Task: estimate the r2SCAN+rVV10//rev-vdW-DF2 result for dissociation of adsorbed cyclo[CCH₂CH₂CHCHCH₂CH₂CH] into cyclo[CCCH₂CH₂CHCHCH₂CH₂]* and H* on Ir(100) (remark: not checked against measurements).
Answer: Δ_rE for separately adsorbed species -0.87 eV

Task: estimate the RPBE//rev-vdW-DF2 result for HI* → H* + I* on N(CH₃)₂-precovered Mo(110) (4.5 N(CH₃)₂/nm²) (A = 1.12 nm²) (remark: not checked against measurements; the layer rearranges into a higher form than its reference, and a lower one may exist).
Answer: Δ_rE for separately adsorbed species -2.23 eV

Q: What does RPBE//rev-vdW-DF2 give for O₃(a) → O₂(a) + O(a) on the Ru(0001) surface with a preadsorbed chlorine density of 5.9 atoms/nm² (A = 1.02 nm²) (remark: not checked against measurements; an adsorbed state may be short-lived; it may split as it lands)?
A: The Δ_rE for separately adsorbed species is -2.60 eV.

Task: estimate the rev-vdW-DF2 result for the elementary reaction Rh(acac)3(ads) → Rh(acac)2(ads) + acac(ads) on the Rh(100) surface (acac: acetylacetonate) (remark: this method puts whole depositions too far uphill).
Answer: Δ_rE for separately adsorbed species -1.78 eV